Simulation summary

| Compound | Space group | System | Theory | Remark | Result | expt. |
|---|---|---|---|---|---|---|
| trigonal Ba1 F6 Mn2 | #162 | - | MACE-MPA-0 (machine-learned potential) | - | lowest optical phonon at the zone centre (negative if imaginary) 63.54 cm⁻¹ | - |
| monoclinic O10 P2 Pb2 U1 | #12 | - | HLE16 | doubtful | hole mass (harmonic mean over directions) 5.044 m_e | - |
| rhombohedral cesium hexafluorouranate(V) | #148 | - | PBEsol | - | bulk modulus 11 GPa | - |
| orthorhombic Al2 As1 P1 | #31 | +1.2% uniaxial strain along [010] | vdW-DF-cx | - | calculated smallest direct gap 1.675 eV | - |
| monoclinic Mo1 S2 Se2 Sn1 | #6 | - | r2SCAN+rVV10 | - | lattice constant a 5.811 Å; lattice constant b 3.536 Å; lattice constant c 6.663 Å; density 5.300 g/cm³; mean distance to the nearest neighbour 2.471 Å; β of the conventional cell 92.03 ° | - |
| Na4CuI5 | R-3m | - | HSE06 | - | volume 31.7 Å³ per atom | - |
| rhombohedral Ru4 Ta3 Zn1 | #166 | - | PET-OMat-S (machine-learned potential) | - | energy of formation -0.40 eV per atom | - |
| orthorhombic Sb1 Ti3 | #63 | - | r2SCAN | - | energy of formation -0.41 eV per atom | - |
| α-SnS | Pnma | -0.8% biaxial strain in the (001) plane | LAK | - | hole mass (harmonic mean over directions) 0.653 m_e | unstrained SnS (orthorhombic, Pnma): hole mass = 0.95 m_e (density-of-states) |
| trigonal Ba3 Nb1 O9 Sr1 Ta1 | #156 | +3% biaxial strain in the (0001) plane, other dimensions held | HSE06 | - | mean distance to the nearest neighbour 2.177 Å; shortest distance from Ba to its first shell of neighbours 2.807 Å; longest distance from Ba to its first shell of neighbours 3.063 Å | - |
| Ge2SnS2Te | I4/mmm | - | PET-MAD-S 1.6 (machine-learned potential) | - | lowest optical phonon at the zone centre (negative if imaginary) -139.8 cm⁻¹ | - |
| trigonal Mn1 N2 Se2 | #164 | - | r2SCAN+rVV10 | - | density of states within about 0.2 eV of the Fermi level 0.127 states/eV per atom; spin polarisation near the Fermi level 95.03 %; largest spin moment on one atom 3.331 μB | - |
| Ga3 Se4 Te2 Tl3 | - | atomically thin sheet | r2SCAN | doubtful | electron affinity 4.53 eV | - |
| hexagonal Cu4 Pt1 Sr1 | #187 | - | TM | - | density of states within about 0.2 eV of the Fermi level 0.300 states/eV per atom | - |
| ZrMnNi6 | P4/mmm | - | PBEsol | - | density of states within about 0.2 eV of the Fermi level 0.859 states/eV per atom; spin polarisation near the Fermi level -10.42 %; shear modulus (Hill average) 89.51 GPa; Young's modulus (Hill average) 233.2 GPa; elastic constant C11 332.5 GPa; elastic constant C12 102.3 GPa | - |
| orthorhombic Nb2 Ni1 | #69 | - | PBEsol | - | energy of formation -0.12 eV per atom | - |
| CdI2-type SiS2 | P-3m1 | +6.75% shear strain between [0001] and [11-20] | rev-vdW-DF2 | doubtful | mean electron mass 0.38 electron masses | - |
| hexagonal strontium nickelate | #194 | at 9 GPa | HSE06 | - | onset of strong absorption (10 per μm) 3.488 eV; refractive index at 193 nm 1.223 | - |
| triclinic C4H8N10O8 | #2 | - | rVV10 | without LO-TO splitting | top optical phonon 3344 cm⁻¹ | - |
| YScCu2O4 | P-3m1 | -3.6% biaxial strain in the (0001) plane, other dimensions held | PBEsol | - | energy relative to the unstrained cell 33.23 meV/atom; mean in-plane stress, positive in tension -11.12 GPa | - |
| C4Br6 | C2/m | - | r2SCAN | - | hole mass (harmonic mean over directions) 1.778 m_e | - |
| orthorhombic B1 Ga1 K2 Se4 | #40 | - | HSE06 | - | calculated smallest direct gap 1.682 eV | - |
| Fe3Ir | P63/mmc | +3% biaxial strain in the (0001) plane | PBEsol | - | density of states within about 0.2 eV of the Fermi level 1.299 states/eV per atom; energy relative to the unstrained cell 39.45 meV/atom; mean in-plane stress, positive in tension 18.10 GPa | - |
| Au3TeO3F3 | R3 | - | PBEsol | - | lowest optical phonon at the zone centre (negative if imaginary) -121.0 cm⁻¹ | - |